Computed values

compound, symmetry, case, functional, result, lab value
Y3PtAl3Ge2, P-62m, -, r²SCAN, mass density 6.42 g/cm3; decomposition energy ΔEd (compound minus competing phases) -10 meV per atom; cohesive energy 5.05 eV atom⁻¹; DOS at the Fermi level 0.44 per eV per atom, -
Li2NiSn2, "I41/amd, No. 141", -, r²SCAN, mass density 5.73 g/cm3; decomposition energy ΔEd (compound minus competing phases) -2 meV per atom; cohesive energy 3.20 eV atom⁻¹; DOS at the Fermi level 0.38 per eV per atom, -
LiAlSnS4, "Imma, No. 74", -, rev-vdW-DF2, V/N 19.8 Å³/atom, -
Zn3Ta2O8, "C2/c, No. 15", "temperature: 50, grain: 3", Boltzmann equation in r2SCAN, "mean κ_lat at T = 50 K obtained by solving the phonon Boltzmann equation with r2SCAN force constants 80.69 W m⁻¹ K⁻¹; smallest eigenvalue of the κL tensor at 50 K (r2SCAN-BTE) 72.21 W m⁻¹ K⁻¹; highest-to-lowest directional ratio of lattice thermal conductivity κl at 50 K obtained by solving the BTE with r2SCAN force constants 1.27; mean relative phonon linewidth at 50 K (BTE, r2SCAN) 0.08 %; coherence fraction κC/(κP + κC) at 50 K from r2SCAN BTE calculations 0.03 %; direction-averaged κL (r2SCAN, phonon BTE, 50 K, grain size 3 nm) 0.441 W m⁻¹ K⁻¹", -
InTe, "P63/mmc, No. 194", -, Boltzmann equation in r2SCAN+rVV10, "coherence fraction κC/(κP + κC) at room temperature from r2SCAN BTE calculations 0.48 %; highest-to-lowest directional ratio of lattice thermal conductivity κl at room temperature obtained by solving the BTE with r2SCAN force constants 5.87; smallest eigenvalue of the κL tensor at room temperature (r2SCAN-BTE) 1.32 W m⁻¹ K⁻¹; mean relative phonon linewidth at room temperature (BTE, r2SCAN) 1.11 %; mean κ_lat at room temperature obtained by solving the phonon Boltzmann equation with r2SCAN force constants 5.59 W m⁻¹ K⁻¹", "InTe (I4/mcm): thermal conductivity 0.5 W/(m K) (300 K, lattice part, approximate)"
Mg2Co3AlS8, "R-3m, No. 166", -, r²SCAN, shear modulus of elasticity 45 GPa; Young's modulus E 118 GPa, -
wolframite-type MnMoO4, "P2/c, No. 13", "gap: HSE06, wavelength: 365, thickness: 500", "an independent-particle absorption spectrum (r2SCAN+U, shifted to HSE06's gap)", calculated absorption onset offset E_onset − Eg 0.16 eV; n at 365 nm 2.75; birefringence Δn at 365 nm 1.064, "MnMoO4 (C2/m): refractive index 2.11 (mean index, strongly birefringent)"
SrPbGeO4, "P212121, No. 19", wavelength: 589, "HSE06 with independent particles, at long wavelengths", "n(0) (HSE06, IPA) 1.92; long-wavelength birefringence in the independent-particle approximation with HSE06 bands 0.008", -
Cd5OS4, I-4m2, -, Boltzmann equation in r2SCAN+rVV10, "coherence fraction κC/(κP + κC) at room temperature from r2SCAN BTE calculations 2.72 %; highest-to-lowest directional ratio of lattice thermal conductivity κl at room temperature obtained by solving the BTE with r2SCAN force constants 1.67; smallest eigenvalue of the κL tensor at room temperature (r2SCAN-BTE) 3.14 W m⁻¹ K⁻¹; mean relative phonon linewidth at room temperature (BTE, r2SCAN) 1.40 %; mean κ_lat at room temperature obtained by solving the phonon Boltzmann equation with r2SCAN force constants 4.54 W m⁻¹ K⁻¹", -
MgHf3N4, "Pm-3m, No. 221", -, "r2SCAN, quasi-harmonic to first order", r²SCAN orientation-averaged coefficient of linear thermal expansion at room temperature 6.4 ppm/°C; average linear thermal expansion coefficient from 300 to 1000 K calculated with r2SCAN 7.6 ppm/°C; r2SCAN Grüneisen parameter γ at room temperature 1.70; r2SCAN thermal pressure coefficient at room temperature 4.85 MPa/K, -
NaYSiO4, Pnma, -, r²SCAN, "largest eigenvalue of κ_lat (r2SCAN, phonon BTE, T = 300 K) 6.41 W m⁻¹ K⁻¹", -
La4N3F, "Pm-3m, No. 221", -, r²SCAN, total magnetic moment per atom 0.00 μ_B/atom, -